At the r²SCAN+rVV10 level, TlMgCl3 (Pm-3m, no. 221) shows a modulus of rigidity (G) of 23.2 GPa and a Young's modulus of elasticity of 59 GPa. According to PBE, ferroelectric LiTaO3 (R3c) has a modulus of rigidity (G) of 82 GPa and a Young's modulus of elasticity of 200 GPa. In the lab, it shows a shear modulus of 92.02 GPa (trigonal, 298 K, Hill average of measured adiabatic single-crystal elastic constants) and a Young's modulus of 200 GPa (approximate value). At the PBE level, Ti2ReB6 (P-6m2, no. 187) shows a modulus of rigidity (G) of 233.5 GPa and a Young's modulus of elasticity of 537 GPa. According to r²SCAN, full-Heusler Fe2TaGa (NM calculation) has a modulus of rigidity (G) of 149 GPa and a Young's modulus of elasticity of 370 GPa. At the r²SCAN level, LuIrIn5 (I4mm, no. 107) (NM calculation) shows a modulus of rigidity (G) of 31.4 GPa and a Young's modulus of elasticity of 82.8 GPa. At the r²SCAN level, Sr2InSbO6 (P2_1/c, no. 14) shows a modulus of rigidity (G) of 75.7 GPa and a Young's modulus of elasticity of 195 GPa. At the r²SCAN level, NaBF4 (P6_222, no. 180) shows a modulus of rigidity (G) of 15.4 GPa and a Young's modulus of elasticity of 39 GPa. According to r²SCAN, Ti3BC (R-3m, no. 166) has a modulus of rigidity (G) of 82 GPa and a Young's modulus of elasticity of 210 GPa. According to PBE, Ba3SrTa2O9 (P-3m1) (no spin) has a modulus of rigidity (G) of 52 GPa and a Young's modulus of elasticity of 130 GPa. According to PBE, Tb3Ta2B10 (C2/m, no. 12) (NM calculation) has a modulus of rigidity (G) of 199 GPa and a Young's modulus of elasticity of 457 GPa. At the r²SCAN level, YbCuSi (P6_3/mmc, no. 194) shows a modulus of rigidity (G) of 49 GPa and a Young's modulus of elasticity of 121 GPa. At the r²SCAN level, YIrBe (Pnma, no. 62) shows a modulus of rigidity (G) of 35 GPa and a Young's modulus of elasticity of 94 GPa. According to PBE, Li3TaSe4 (P-43m, no. 215) has a modulus of rigidity (G) of 5.8 GPa and a Young's modulus of elasticity of 15 GPa. According to r²SCAN, HfNi4Pt (F-43m, no. 216) has a modulus of rigidity (G) of 108 GPa and a Young's modulus of elasticity of 280 GPa. According to PBE, Tb2WB6 (P6/mmm, no. 191) has a modulus of rigidity (G) of 180.6 GPa and a Young's modulus of elasticity of 421 GPa. According to r²SCAN+rVV10, RbAg5Te3 (P4/mmm, no. 123) has a modulus of rigidity (G) of 11 GPa and a Young's modulus of elasticity of 29 GPa. According to r²SCAN, BaInPbH (P3m1) has a modulus of rigidity (G) of 24.5 GPa. According to r²SCAN, Be3B2O6 (R3) has a modulus of rigidity (G) of 165 GPa and a Young's modulus of elasticity of 392 GPa. According to r²SCAN, Sc3TiAs2S2 (P4/mmm) has a modulus of rigidity (G) of 62 GPa and a Young's modulus of elasticity of 153 GPa. At the r²SCAN level, V3Re2Ru2Al (R-3m, no. 166) shows a modulus of rigidity (G) of 145 GPa and a Young's modulus of elasticity of 369 GPa. According to PBE, NdPtCuGe2 (P4/nmm, no. 129) has a modulus of rigidity (G) of 41 GPa and a Young's modulus of elasticity of 109 GPa. At the r²SCAN level, NbNiPt (P4_2nm, no. 102) (NM calculation) shows a modulus of rigidity (G) of 61 GPa and a Young's modulus of elasticity of 167 GPa. At the r²SCAN level, Re2NiIr (Cmcm, no. 63) shows a modulus of rigidity (G) of 157 GPa and a Young's modulus of elasticity of 410 GPa. At the r²SCAN+rVV10 level, Rb2Cr3Mo3S6 (P-6) shows a modulus of rigidity (G) of 22 GPa and a Young's modulus of elasticity of 56 GPa.